surface reaction CCN_ads → CN_ads + C_ads over Ru(10-15) / harmonic transition-state theory on optB88-vdW//rev-vdW-DF2 (remark: the same calculation in rev-vdW-DF2 missed its lab check on barriers) / log10 of the forward rate coefficient in s⁻¹ at 200 °C 1.9 / log10 of the forward rate coefficient in s⁻¹ at 300 °C 3.8 / log10 of the forward rate coefficient in s⁻¹ at 400 °C 5.2 / log10(k_rev/s⁻¹) at 300 °C, per site at unit coverages -2.2